According to r²SCAN on HSE06 geometries, magnesium on the aluminum site neighboring a vacant nitrogen site in w-AlN (charge -1, spin 1/2, about Cs symmetry, nucleus: Al with 3 N at 1.90 to 1.94 Å, 3.12 Å from the atom with the most spin, mean of 2 alike) has an e²qQ/h of ²⁷Al of 5.05 MHz and a ∫(ρ↑ − ρ↓) dV over the atom's Voronoi cell of 0.131 electrons.

According to hybrid DFT (HSE06), Rh on Al's site in alpha-Al2O3 in R-3c (charge -2, spin 1, about C3 symmetry, nucleus: Al with 6 O at 1.78 to 2.00 Å, 3.59 Å from the atom with the most spin, mean of 3 alike) has an e²qQ/h of ²⁷Al of -6.51 MHz, an asymmetry parameter of the electric-field-gradient (EFG) tensor of 0.40, a ∫(ρ↑ − ρ↓) dV over the atom's Voronoi cell of 0.002 electrons, a p-orbital spin population in the atom's PAW sphere of 0.001 electrons and an atomic d spin population ρd (PAW sphere) of 0.001 electrons.